W(C2HF6P)(CO)5(s) (C2HF6P = FC(F)(F)PC(F)(F)F in SMILES notation), crystalline molecular solid, P-1 symmetry, primitive-cell Z = 2 | rev-vdW-DF2 | d_avg(W–C) 2.043 Å | d_avg(W–P) 2.455 Å | minimum intermolecular O–H distance 2.27 Å | minimum intermolecular O–C distance 3.18 Å | shortest nonbonded F...F distance between molecules 2.90 Å | minimum intermolecular W–O distance 4.05 Å